SiMeCl3 adsorbed on amorphous SiO2 with 4.1 OH per nm², coverage 0.69 per nm², intact by RPBE-D3//r2SCAN+rVV10 (remark: the same calculation in r2SCAN+rVV10 missed its lab check; one small patch, and a learned potential made the glass; the surface is metastable, as it has a lower form) → E_ad (negative values indicate attraction to the surface) -0.69 eV